Simulation summary

* OsP2(001) on a LaYO3(110) substrate: r2SCAN+rVV10 with HSE06 band edges valence offset (film less substrate) 2.28 eV, conduction offset (film less substrate) -2.70 eV